a-InGaZnO₄ at a low density of 5.53 g/cm³, In atom (neighbours O at 2.09, 2.12, 2.22 and 2.32 Å; H at 2.13 Å; nearest metal Zn at 3.00 Å; 2.13 Å from the defect) with the most spin in its sphere at an O vacancy holding one H (charge 0; as H on metal; the missing O was bonded to 1 In and 2 Ga; nearest metals Ga at 1.7 Å, In at 2.3 Å, Ga at 2.5 Å, Ga at 3.5 Å and Zn at 3.6 Å) by LAK on r2SCAN geometries (remark: not checked against measurements; a learned potential made the glass; it may ionize in a larger cell; the isotropic part lacks core polarization; this form is never the stable one in HSE06) → Fermi contact term for ¹¹⁵In 3359 MHz, A_min(¹¹⁵In) (hyperfine principal value of smallest magnitude) 3288 MHz, principal ¹¹⁵In hyperfine coupling constant of intermediate magnitude 3291 MHz, A_max(¹¹⁵In) (hyperfine principal value of largest magnitude) 3498 MHz